Calculated properties

At the r²SCAN+rVV10 level, PtSe (space group #166) shows a states at Fermi level with spin-orbit coupling of 0.51 per eV per atom.
At the r²SCAN+U level, MgMnIrO6 (space group #163) shows a states at Fermi level with spin-orbit coupling of 0.26 per eV per atom.